| Crystal | System | Theory | Remark | Result |
|---|---|---|---|---|
| Ir(hfac)(CO)$_{2}$* → Ir(CF$_{3}$C(O)CC(CF$_{3}$)O)(CO)$_{2}$* + H* on Ir(111) with 11.2 Al atoms nm⁻² preadsorbed | 1.61 nm² cell, hfac: hexafluoroacetylacetonate | r2SCAN+rVV10//rev-vdW-DF2 | the same calculation in rev-vdW-DF2 missed its lab check on clean surfaces' barriers; the surface itself rearranges; it may split as it lands; the layer rearranges into a higher form than its reference, and a lower one may exist; the search may have missed a lower arrangement of the layer; only an estimate, as no saddle converged; further bonds break past the saddle | activation energy from the adsorbed reactant 2.55 eV |
| the reaction Ru(CH3C(CH)CHC(CH2)CH3)* → Ru* + CH3C(CH)CHC(CH2)CH3* on Ru(10-15) precovered with 13.3 O per nm² | 1.35 nm² cell | rev-vdW-DF2 | this method missed its lab check on clean surfaces' barriers; the layer rearranges into a higher form than its reference, and a lower one may exist; the search may have missed a lower arrangement of the layer | activation energy from the adsorbed reactant 4.97 eV; activation energy of the reverse reaction from the separately adsorbed products 4.47 eV |
| the reaction PH3* → PH2* + H* on Rh(100) | - | RPBE//rev-vdW-DF2 | the saddle is mainly another motion than the bond's breaking | activation energy from the adsorbed reactant 0.06 eV; transition-state energy relative to the gas-phase reactant -1.13 eV |